Simulation summary

At the DFT (r2SCAN) level, Ta2W3C2N3 (Amm2) (-4.5% biaxial strain in the (010) plane) shows a longest distance from N to its first shell of neighbours of 2.183 Å and a strain normal to the (010) plane of 3.018 %.